Compound	Space group	System	Functional	D(E) averaged from about 0.2 eV below to about 0.2 eV above EF [states/eV per atom]
HgCd2	I4/mmm	(001) surface, 4.3 Å film	TASK	0.269
(101)-oriented Zn4Cu2Mg surface	No. 139	7.7 Å film	HSE12s	0.304
(101)-oriented GaFe4Ti5 surface	No. 123	11.5 Å film	r²SCAN+rVV10	0.581
(110)-oriented CuZr4Sc surface	No. 123	8.9 Å film	vdW-DF-cx	1.421